formula, space group, case, theory, remark, result
BaCaNi, "P2_1/m, monoclinic", uniaxial strain ε = +2% along [100], GAM, without LO-TO splitting, highest phonon wavenumber at q = 0 (without LO–TO splitting) 170 cm^-1
Y2CuTe, R3m, on the lattice of Y2PdTe, r2SCAN meta-GGA, -, avg. NN distance r_NN 2.941 Å; average nearest-neighbor distance at the 6-coordinate Cu site 2.866 Å
CsH2P, "Amm2, orthorhombic", -, r2SCAN+D3(BJ), -, theoretical energy gap 1.98 eV
HgGa4Sb4Te, R3m, +2% uniaxial strain along [11-20], HSE06 hybrid DFT, -, volume 30.4 Å³/atom
Zr2Ru3In, "P4/mmm, tetragonal", -, r2SCAN meta-GGA, -, "density of states within about 0.2 eV of the Fermi energy 0.379 states/eV per atom; isotropically averaged Drude plasma energy 4.687 eV; ħω_p,ab 4.722 eV; ħω_p,c 4.615 eV; directionally averaged resistivity–mean free path product 14.26 10⁻¹⁶ Ω m²; in-plane ρ_0 × λ (⊥ c) 15.63 10⁻¹⁶ Ω m²"
NaScTe2, R-3m, -, DFT (PBEsol), -, theoretical lowest direct bandgap 1.153 eV
Pb2SeTe, Pmm2, -, optPBE-vdW, -, E_f -0.49 eV per atom
Hg2Cd3S2Te3, "Imm2, orthorhombic", -, HISS, -, volume 30.6 Å³/atom
SrCd2Br5Cl, "Cm, monoclinic", -, PET-OMAD-S (machine-learned potential), -, E_f -1.41 eV per atom
HfZrRu2As2, "P-4m2, tetragonal", -, r2SCAN meta-GGA, -, lowest zone-center optical phonon frequency (negative if imaginary) 76.92 cm^-1
Zr3TiP2S4, "Pm, monoclinic", -, r2SCAN+rVV10, doubtful: it includes the strain energy of another functional's geometry, E_f -1.64 eV per atom
SrAg5, "P6/mmm, hexagonal", -, r2SCAN meta-GGA, -, density of states within about 0.2 eV of the Fermi energy 0.395 states/eV per atom